Simulation summary

tetragonal Ba4Sn3O10 (space group I4/mmm, tetragonal); SOGGA11 (remark: doubtful); hole effective mass (harmonic mean over directions) 1.459 m₀
rhombohedral InAl4PAs4 (space group R3m, rhombohedral); DFT (PBEsol); hole effective mass (harmonic mean over directions) 0.239 m₀
orthorhombic C4H11NO2Te (space group Pmn2_1, orthorhombic); GW (G0W0 from HSE06); computed VBM–CBM gap 6.2 eV
orthorhombic Ba2HgSbBi (space group Cmc2_1, orthorhombic); DFT (r2SCAN); distance from barium to the furthest atom in its first coordination sphere 3.594 Å
trigonal BaScCoO6 (space group P312, trigonal); BEEF-vdW; net spin moment 0.4 Bohr magnetons per atom
bcc W; HSEsol; computed VBM–CBM gap 0.0 eV [expt.: band gap 0 eV (a metal, no gap)]
PdNO2F6 (space group Cmmm); r2SCAN+D3(BJ); ΔEf -0.9 eV atom⁻¹
tetragonal Ba2ScBiN6 (space group P4/mmm, tetragonal), +0.8% uniaxial strain along [110]; r2SCAN+SOC; computed VBM–CBM gap 0.0 eV
hcp Rh (space group P6_3/mmc, hexagonal); GFN1-xTB (tight binding); structural energy difference ΔE relative to the fcc phase 51.38 meV/atom
BeZnSeTe (space group Pmm2), -2% biaxial strain in the (010) plane; DFT (PBEsol) (remark: doubtful); static dielectric constant ε0 10
trigonal TiSn3SSe7 (space group P3m1, trigonal), at 1 GPa; HSE06+D3(BJ); computed VBM–CBM gap 0.5 eV
Ag2Pd2SbAs (space group P4mm); BLYP; DOS near EF (about ±0.2 eV) 0.380 states/eV per atom
hexagonal Ca3As2 (space group P6_3/mmc, hexagonal); GW (G0W0 from r2SCAN); strong-absorption onset (α = 10 μm⁻¹) 3.286 eV; reflectance at 589 nm 18.93 %; n at 589 nm 2.541; imaginary refractive index (589 nm) 0.000; n at 193 nm 1.702; imaginary refractive index (193 nm) 1.862
rhombohedral LaInSeTe (space group R3m, rhombohedral); DSH; computed lowest direct band-gap energy E_dir 2.119 eV
cubic Fe (space group Fm-3m, cubic); DFT (PBEsol) (remark: doubtful); max. atomic spin moment ms 0.414 μ_B [expt.: Fe (γ (fcc), Fm-3m): ordered moment 0.7 μB (for Fe, approximate, metastable γ-Fe at low temperature)]
monoclinic C3H9ClSi (space group P2_1/m, monoclinic), at 4 GPa; HSE06+D3; distance from hydrogen to the furthest atom in its first coordination sphere 1.087 Å; change in cell volume -21.93 %